Calculated properties

Calculations on tetrakis(dimethylamido)hafnium adsorbed on clean W(110) (1.13 nm² of surface per supercell) with r2SCAN+rVV10 yield a shortest distance from the molecule's Hf to the surface's W of 2.97 Å, a shortest distance from the molecule's N to the surface's W of 2.30 Å, an elongation of the molecule's most stretched Hf-N bond on adsorption of 7 % and a net Bader charge of the adsorbed molecule of -0.37 e.